First-principles data

PET-OMat-S (machine-learned potential) run on cementite-type Cr3C finished: formation energy = -0.1 eV per atom
SevenNet-l3i5 (machine-learned potential) run on Sr2ZrHfO6 (Amm2) finished: formation energy = -3.3 eV per atom
MACE-MPA-0 (machine-learned potential) run on N5 Nb2 Ti2 V1 (R3m) finished: formation energy = -1.3 eV per atom
r²SCAN run on TaNbN2 (Pmmn) finished: formation energy = -1.1 eV per atom
PBE run on O2 Ti1 W1 (P-6) finished: formation energy = -1.4 eV per atom
PBEsol run on Ge1 Pt1 Ru1 Si1 (P4mm) finished: formation energy = -0.4 eV per atom
PBEsol run on ordered Si0.5Sn0.5 (R3m) finished: formation energy = 0.1 eV per atom
PBEsol run on Bi2 Ga1 In1 O6 (P-3m1) (remark: doubtful: it includes the strain energy of another functional's geometry) finished: formation energy = -1.2 eV per atom
AM05 run on Co2 Ni2 Si5 Ti3 (Pmm2) (remark: doubtful: it includes the strain energy of another functional's geometry) finished: formation energy = -0.6 eV per atom
PBEsol run on Al1 Zn1 (Pm-3m) finished: formation energy = 0.1 eV per atom
PBEsol run on B1 In1 Sb2 (R3m) finished: formation energy = 0.4 eV per atom
r²SCAN run on ordered TiSi0.875Ge0.125 (Fmmm) (remark: doubtful: it includes the strain energy of another functional's geometry) finished: formation energy = -0.5 eV per atom
PBE run on Ba1 O6 Sr1 Ti2 (Amm2) finished: formation energy = -3.1 eV per atom
PW91 run on Al1 Ga1 In1 P3 (Cm) (remark: doubtful: it includes the strain energy of another functional's geometry) finished: formation energy = -0.4 eV per atom
PBE run on As10 Fe4 Mg1 (R3m) finished: formation energy = 0.2 eV per atom
PBEsol run on Fe2Pt2Cu3 (I4/mmm) (remark: doubtful: it includes the strain energy of another functional's geometry) finished: formation energy = -0.1 eV per atom